When Mg4CuAg3Sb4 in Cc is calculated with HSE, the theoretical Eg^dir is 0.68 eV.

When orthorhombic InGeSiAs in No. 31 is calculated with r²SCAN+rVV10, the theoretical Eg^dir is 0.80 eV.

We ran HSE on BaGe2PN5 in P212121 and found that its theoretical Eg^dir is 4.06 eV.

We ran HSE on rhombohedral Cs2HfGe2O6 in No. 166 and found that its theoretical Eg^dir is 4.97 eV and its theoretical electronic band gap Eg with SOC included is 4.96 eV.

When orthorhombic KAgS (potassium silver sulfide) in No. 62 is calculated with HSE, the theoretical Eg^dir is 3.31 eV and the theoretical electronic band gap Eg with SOC included is 3.23 eV.

When tetragonal magnesium carbodiimide in No. 122 is calculated with r²SCAN+rVV10, the theoretical Eg^dir is 4.32 eV.

We ran HSE on Mg2ZnAs2 in I41/acd and found that its theoretical Eg^dir is 1.60 eV.

When orthorhombic MgGa2SiAs4 in No. 17 is calculated with HSE, the theoretical Eg^dir is 1.34 eV.

When Th3P4-type Th3Sb4 is calculated with HSE, the theoretical Eg^dir is 0.62 eV, the theoretical electronic band gap Eg with SOC included is 0.07 eV, the calculated density is 9.44 g cm⁻³ and the energy relative to competing phases is -100 meV per atom.

We ran HSE on tetragonal CdZn2Ge3As2P4 in No. 122 and found that its theoretical Eg^dir is 1.58 eV.

When trigonal YZrTaO6 (yttrium zirconium tantalum oxide) in No. 149 is calculated with PBE0, the theoretical Eg^dir is 6.51 eV and the calculated density is 6.38 g cm⁻³.

We ran HSE on cubic Cs2HgCdF6 (cesium mercury cadmium fluoride) in No. 225 and found that its theoretical Eg^dir is 3.71 eV.

We ran HSE on K2SiN2 in Ibam and found that its theoretical Eg^dir is 3.51 eV.

We ran HSE on La3Cu3BiSb3 in R3c and found that its theoretical Eg^dir is 0.52 eV.

We ran HSE on Rb2BaSnTe4 in P21212 and found that its theoretical Eg^dir is 1.72 eV and its theoretical electronic band gap Eg with SOC included is 1.57 eV.

We ran r²SCAN+rVV10 on trigonal WTe3O9 in No. 147 and found that its theoretical Eg^dir is 3.33 eV.